Calculated properties

According to rev-vdW-DF2, CH3CHCHCH2_ads on molybdenum (110) has a shortest bond from adsorbate C to surface Mo of 2.19 Å, a shortest bond from adsorbate H to surface Mo of 2.07 Å, a longest C-H bond length within the adsorbate of 1.15 Å and a longest C-C bond length within the adsorbate of 1.52 Å.